At the r2SCAN+D4 level, Ga2NP in P3m1, No. 156 shows a density of states N(E) averaged over approximately EF ± 0.2 eV of 0.061 states/eV per atom.

At the BLYP level, the (110) face of MoGeSi in I4mm, No. 107 (6.9 Å thick film) shows a density of states N(E) averaged over approximately EF ± 0.2 eV of 0.704 states/eV per atom.

At the rev-vdW-DF2 level, the (110) surface of HfTiC2 in P4/mmm (8.9 Å film) shows a density of states N(E) averaged over approximately EF ± 0.2 eV of 0.173 states/eV per atom.

At the DFT (PBEsol) level, the (101) face of tetrataenite (NiFe) (12.1 Å thick film) shows a density of states N(E) averaged over approximately EF ± 0.2 eV of 0.811 states/eV per atom, a spin polarisation in the vicinity of the Fermi level of -51.02 % and a largest on-site spin moment of 2.753 Bohr magnetons.